[PET-MAD corrected by r2SCAN, by classical dynamics] TlCu3Se2 [C2/m], element: Cu, temperature: 600, vacancies: 0: log tracer diffusion coefficient of Cu (or its upper limit) at 600 K in the perfect crystal = -6.50 log₁₀ of cm²/s, log10 of Cu's ionic conductivity (or its upper limit) at 600 K in the perfect crystal, in dynamics under a potential corrected by DFT = -1.33 S/cm
[PET-MAD corrected by r2SCAN, by classical dynamics] K2Cu2GeS4 [P2/c] (remark: an upper limit): log tracer diffusion coefficient of Cu (or its upper limit) at 600 K in the perfect crystal = -8.22 log₁₀ of cm²/s, log10 of Cu's ionic conductivity (or its upper limit) at 600 K in the perfect crystal, in dynamics under a potential corrected by DFT = -3.28 S/cm
[PET-MAD corrected by r2SCAN, by classical dynamics] Tl2Cu9Se6 [P422], element: Cu, temperature: 600, vacancies: 0: log tracer diffusion coefficient of Cu (or its upper limit) at 600 K in the perfect crystal = -5.65 log₁₀ of cm²/s
[PET-MAD corrected by r2SCAN+rVV10, by classical dynamics] KCuSc2Te4 [R3m], element: Cu, temperature: 600, vacancies: 0 (remark: an upper limit): log tracer diffusion coefficient of Cu (or its upper limit) at 600 K in the perfect crystal = -6.41 log₁₀ of cm²/s, log10 of Cu's ionic conductivity (or its upper limit) at 600 K in the perfect crystal, in dynamics under a potential corrected by DFT = -2.30 S/cm